1. MgO, complex formed by substitutional N on the O site and substitutional N on the O site, charge +3, spin 1/2, about C2v symmetry, nucleus: N with 1 N at 1.19 Å and 6 Mg at 2.17 to 2.54 Å, part of the defect and with the most spin: r2SCAN on HSE06 geometries (remark: in a test radical the isotropic part was over 25% off the all-electron value) a_iso(¹⁴N) 17.4 MHz, ¹⁴N anisotropic hyperfine constant b (A∥ = a + 2b) 26.1 MHz
2. bixbyite In2O3 [Ia-3], N on O's site next to Zn on In's site, charge +2, spin 1, on the In site with 6 O at a mean 2.19 Å, about C1 symmetry, nucleus: N with 1 O at 1.26 Å and 1 Zn at 2.21 Å, part of the defect and with the most spin: DD-PBE0 on HSE06 geometries a_iso(¹⁴N) 18.4 MHz, ¹⁴N anisotropic hyperfine constant b (A∥ = a + 2b) -17.1 MHz, ¹⁴N nuclear quadrupole coupling constant 1.89 MHz, Voronoi spin population of the atom 1.214 electrons
3. h-BN, complex formed by substitutional C on the N site and substitutional C on the B site, at the measured lattice, charge +1, spin 1/2, about C2v symmetry, nucleus: N with 1 C at 1.36 Å and 2 B at 1.48 to 1.51 Å, 2.41 Å from the atom with the most spin, mean of 2 alike: HSE06 hybrid DFT a_iso(¹⁴N) 2.95 MHz, ¹⁴N anisotropic hyperfine constant b (A∥ = a + 2b) 3.93 MHz, ¹⁴N nuclear quadrupole coupling constant 1.76 MHz, asymmetry parameter of the electric-field-gradient (EFG) tensor 0.35, Voronoi spin population of the atom 0.072 electrons, s-projected spin magnetization within the atom's PAW sphere 0.002 electrons
4. AlN, complex formed by substitutional Ga on the Al site and substitutional C on the N site, charge +1, spin 1, about C1 symmetry, nucleus: N with 4 Al at 1.86 to 1.91 Å, 3.07 Å from the atom with the most spin: PBEsol on HSE06 geometries a_iso(¹⁴N) 1.74 MHz, ¹⁴N anisotropic hyperfine constant b (A∥ = a + 2b) 1.92 MHz, ¹⁴N nuclear quadrupole coupling constant 0.41 MHz, Voronoi spin population of the atom 0.072 electrons
5. α-quartz SiO2 [P3221], Hf on Si's site next to N on O's site, charge +2, spin 1/2, about C1 symmetry, nucleus: N with 1 O at 1.32 Å, 1 Si at 1.80 Å and 1 Hf at 2.15 Å, part of the defect and with the most spin: PBEsol on HSE06 geometries a_iso(¹⁴N) 17.6 MHz, ¹⁴N anisotropic hyperfine constant b (A∥ = a + 2b) 27.8 MHz, ¹⁴N nuclear quadrupole coupling constant -5.18 MHz, Voronoi spin population of the atom 0.548 electrons
6. GaN, complex formed by the Ga self-interstitial and substitutional B on the Ga site, charge 0, spin 1/2, about Cs symmetry, nucleus: N with 1 B at 1.32 Å and 2 Ga at 1.88 Å, with the most spin: r2SCAN on HSE06 geometries (remark: in a test radical the isotropic part was over 25% off the all-electron value) a_iso(¹⁴N) 23.1 MHz, ¹⁴N anisotropic hyperfine constant b (A∥ = a + 2b) 17.0 MHz
7. beta-Si₃N₄, substitutional Cd on the Si site, charge -1, spin 1/2, about Cs symmetry, nucleus: N with 3 Si at 1.74 to 1.77 Å, 2.87 Å from the atom with the most spin, mean of 2 alike: PBEsol on HSE06 geometries a_iso(¹⁴N) 3.08 MHz, ¹⁴N anisotropic hyperfine constant b (A∥ = a + 2b) 4.34 MHz, ¹⁴N nuclear quadrupole coupling constant -1.45 MHz, Voronoi spin population of the atom 0.081 electrons
8. Si2N2O [Cmc21], Sc on Si's site, charge +1, spin 1, about C1 symmetry, nucleus: N with 2 Si at 1.75 to 1.76 Å and 1 Sc at 2.17 Å, with the most spin: HSE06 hybrid DFT a_iso(¹⁴N) 12.7 MHz, ¹⁴N anisotropic hyperfine constant b (A∥ = a + 2b) 18.4 MHz, ¹⁴N nuclear quadrupole coupling constant 4.89 MHz, asymmetry parameter of the electric-field-gradient (EFG) tensor 0.46, Voronoi spin population of the atom 0.805 electrons, s-projected spin magnetization within the atom's PAW sphere 0.019 electrons
9. monoclinic HfO₂ [P2₁/c, #14], complex formed by substitutional Sn on the Hf site and substitutional N on the O site, charge 0, spin 1/2, on the O site with 3 Hf at a mean 2.08 Å, about C1 symmetry, nucleus: N with 1 Sn at 2.06 Å and 2 Hf at 2.16 to 2.19 Å, part of the defect and with the most spin: DD-PBE0 on HSE06 geometries (remark: this charge is never the stable one) a_iso(¹⁴N) 21.4 MHz, ¹⁴N anisotropic hyperfine constant b (A∥ = a + 2b) 38.4 MHz, ¹⁴N nuclear quadrupole coupling constant 5.64 MHz, Voronoi spin population of the atom 0.882 electrons
10. A-type La₂O₃, complex formed by substitutional Zr on the La site and substitutional N on the O site, charge +1, spin 1/2, on the O site with 6 La at a mean 2.73 Å, about C1 symmetry, nucleus: N with 1 Zr at 2.34 Å, 5 La at 2.64 to 3.26 Å and 1 O at 2.65 Å, part of the defect and with the most spin: HSE06 hybrid DFT (remark: this charge is never the stable one) a_iso(¹⁴N) 16.6 MHz, ¹⁴N anisotropic hyperfine constant b (A∥ = a + 2b) 35.6 MHz, ¹⁴N nuclear quadrupole coupling constant 5.68 MHz, asymmetry parameter of the electric-field-gradient (EFG) tensor 0.17, Voronoi spin population of the atom 0.855 electrons, s-projected spin magnetization within the atom's PAW sphere 0.017 electrons
11. GaAs, complex formed by substitutional Si on the Ga site and substitutional N on the As site, charge 0, spin 1/2, about Cs symmetry, nucleus: N with 1 Si at 1.83 Å and 3 Ga at 2.14 to 2.16 Å, part of the defect, 1.83 Å from the atom with the most spin: PBEsol on HSE06 geometries (remark: this charge is never the stable one; probably depends on the cell's size) a_iso(¹⁴N) 124 MHz, ¹⁴N anisotropic hyperfine constant b (A∥ = a + 2b) 0.27 MHz, ¹⁴N nuclear quadrupole coupling constant 0.41 MHz, Voronoi spin population of the atom 0.058 electrons